Calculated properties

PET-MAD-S 1.6 (machine-learned potential) run on Ag8SF6 in R-3, +0.5% biaxial strain in the (10-10) plane finished: strain energy = 0.034 meV/atom, half-trace of the in-plane stress tensor (compression negative) = 0.086 GPa
DFT (PBEsol) run on Ru2SiP in P4/mmm finished: lowest ω_opt(Γ) (< 0 if imaginary) = 131.6 1/cm, phonon contribution to the basal-plane electrical resistivity at 300 K = 18.46 uOhm cm, ρ_c (phonon-limited, 300 K) = 24.53 uOhm cm, electron-phonon coupling constant λ = 0.875, electron MFP at 300 K = 6.553 nm
hybrid DFT (HSE06) run on HfCaNa2Te4 in P2/m, at 6 GPa (remark: without LO-TO splitting) finished: maximum zone-center phonon frequency (no LO-TO splitting) = 245 1/cm
DFT (PBEsol) run on chalcopyrite magnesium silicon arsenide, +1.5% biaxial strain in the (001) plane finished: volume per atom = 23.4 Å^3/atom
PET-OMat-S (machine-learned potential) run on NiSiP2 in P-4m2 finished: ΔE_f = -0.27 eV atom⁻¹
DD-r2SCANH run on cristobalite silica in P41212 finished: calculated band gap = 10.52 eV; vs lab value: SiO2 (hexagonal, P3121): band gap 8.9 eV (direct)
hybrid DFT (HSE06) run on CoMo4P in I422, on the lattice of Ta4CoP finished: D(E) averaged from about 0.2 eV below to about 0.2 eV above E_F = 0.670 states/eV per atom
hybrid DFT (HSE06) run on Pt2PdZrSc2 in C2/c, +2% biaxial strain in the (001) plane, other dimensions held finished: calculated band gap = 0.00 eV